First-principles data

Ti2Al3C4 in P63/mmc | PBEsol | density of states N(E) averaged over approximately EF ± 0.4 eV: 0.164 states/eV per atom
HfV2H4 in I41/a, +2% biaxial strain in the (100) plane, other dimensions held | PBE | density of states N(E) averaged over approximately EF ± 0.4 eV: 0.509 states/eV per atom | average of the two in-plane principal stresses (tension taken as positive): 6.947 GPa
HfTaNb2Si8 in Imm2 | PBEsol | density of states N(E) averaged over approximately EF ± 0.4 eV: 0.415 states/eV per atom
RuCu9Al2 in P-3m1, at 5 GPa | LDA | density of states N(E) averaged over approximately EF ± 0.4 eV: 0.463 states/eV per atom